DFT results

wurtzite GaN (P63mc), Be on Ga's site next to F on N's site, charge +1, Cs symmetry; RPBE at r2SCAN's lattice; mean distance from Be to 3 N neighbours (for the defect's Be) 1.698 Å; mean distance from F to 3 Ga neighbours (for the defect's F) 2.140 Å